DFT results

According to r2SCAN+U, RhOF [Pmn2$_1$, no. 31] has a total magnetic moment per atom of 0.00 μ_B/atom.
According to DFT-r2SCAN, NiCsO$_2$ [C2/m, no. 12] (remark: the magnetic order is undecided) has a total magnetic moment per atom of 0.00 μ_B/atom.
At the DFT-r2SCAN level, Zr$_8$O$_3$N$_2$ [C2/m, no. 12] shows a total magnetic moment per atom of 0.00 μ_B/atom.
According to r2SCAN+rVV10, GeB$_2$Se$_5$ [P-1, no. 2] has a total magnetic moment per atom of 0.00 μ_B/atom.
At the DFT-r2SCAN level, SrMg2In2N4 [P4/m] shows a total magnetic moment per atom of 0.00 μ_B/atom.
At the r2SCAN+rVV10 level, In$_2$Pt$_2$Te$_5$ [C2/m, no. 12] shows a total magnetic moment per atom of 0.00 μ_B/atom.
According to r2SCAN+rVV10, Ga$_2$Mg$_2$S$_5$ [P-3m1, no. 164] has a total magnetic moment per atom of 0.00 μ_B/atom.
At the r2SCAN+rVV10 level, PbAu$_2$O$_5$ [P-1, no. 2] shows a total magnetic moment per atom of 0.00 μ_B/atom.